Computed values

La-Ga-Al compound LaGa$_2$Al$_2$ (space group I4/mmm, #139) by r2SCAN+rVV10 → magnetic moment 0.00 μB/atom
magnesium osmium silicide (MgOs$_2$Si) (space group Fm-3m, #225) by PBEsol → magnetic moment 0.00 μB/atom